Computed values

Task: estimate the TASK result for interstitial H near the interface of amorphous HfO2 on amorphous SiO2 (3.4 Å into the amorphous SiO2 from interface 1, bonded to 1 O at charge +1, bonded to 1 Si at charge -1) (remark: one site in one model; a metastable level in HSE06; the same calculation in HSE06 missed its lab check).
Answer: transition level above valence band of amorphous HfO2 (+1/0) 5.00 eV and transition level above valence band of amorphous HfO2 (0/-1) 1.42 eV